Computed values

Formula  Space group  Case  Theory  Result
Sn2GeGa5  P3m1  on the lattice of Sn2GeSi5  r²SCAN  average nearest-neighbour interatomic distance 2.607 Å; average of the 4 shortest interatomic distances from the Ga site 2.612 Å
Sc₅Al₂N₇  R-3m, no. 166  +2% [0001] uniaxial strain, lateral dimensions fixed  GGA-PBE  average nearest-neighbour interatomic distance 2.201 Å; shortest center-to-vertex distance in the Sc coordination polyhedron 2.247 Å; distance from Sc to its farthest first-shell neighbor 2.248 Å